La3GeSe2 [Immm], neutral La-site vacancy (VLa) (site 2 of 2), periodic cell with 30 atoms by HSE06 hybrid DFT => DOS near EF (about ±0.4 eV) 0.213 states/eV per atom
InAl4PSb4 [I-4], (100) surface, 14.4 Å film by HSE06 hybrid DFT => CBM depth below vacuum 4.35 eV
NiPtCo3Fe5 [P4mm], (110) surface plane, 7.7 Å thin film by DFT (PBEsol) => workfunction 4.98 eV
InAl2As3 [Cmc21], (100) surface, 12.3 Å film by r2SCAN meta-GGA => ionization potential 5.63 eV
MnCs2F2Cl4 [I4/mmm], (100) surface plane, 13.8 Å thin film by HSE06 hybrid DFT => magnetization M 0.33 μ_B/atom
rhombohedral perovskite NbKO3, Ga substituting for Nb (GaNb), on 1 of 9 sublattice sites by DFT-LDA (remark: doubtful: it includes the strain energy of another functional's geometry) => substitution energy E_sub 7.12 eV
NbTa2Si2 [P4/mbm], Sc substituting for Nb (ScNb), on 1 of 6 sublattice sites by r2SCAN meta-GGA => substitution energy E_sub -0.26 eV
Hf5Se4 [I4/m], neutral Se-site vacancy (VSe), periodic cell with 27 atoms by r2SCAN meta-GGA => avg. 1NN radial relaxation around the defect (+ outward, − inward) -0.025 Å, largest atomic shift in the host crystal 0.082 Å
Mg3Ru2PtSn3 [P-62m], (10-10) surface, 12.9 Å film by HSE06 hybrid DFT (remark: doubtful) => DOS near EF (about ±0.2 eV) 0.372 states/eV per atom
Sc4Rh2PdZn [R-3m], Zr substituting for Sc (next to 1 Pd, 4 Rh and 3 Zn), 1 in 16 by HSE06 hybrid DFT => substitution energy E_sub 0.42 eV
NiPt3Co2 [P1] by PBEsol+DMFT => largest lasting magnetic moment of any d shell in the paramagnetic regime 1.454 μB, largest unscreened (instantaneous) d-shell local moment 1.845 μB, mass enhancement m*/m 3.035
BaAsF [C2/m], (010) surface plane, 6.7 Å thin film by r2SCAN meta-GGA => ionization potential 2.63 eV
Sn3Si7 [Imm2], neutral Sn-site vacancy (VSn) (site 2 of 3), periodic cell with 30 atoms by HSE06 hybrid DFT => DOS near EF (about ±0.4 eV) 0.080 states/eV per atom
AlInZr2 [I-4m2], (100) surface plane, 10.4 Å thin film by BLYP => calculated band gap 0.00 eV
RuTaBa2O6 [Fm-3m], Nb substituting for Ta (NbTa), on 1 of 4 sublattice sites by HSE06 hybrid DFT => M_tot per cell 4 μB, maximum local spin moment 0.828 μB
MoW4Nb [C2/m], (100) surface plane, 3.9 Å thin film by r2SCAN+SOC => DOS near EF (about ±0.2 eV) 0.894 states/eV per atom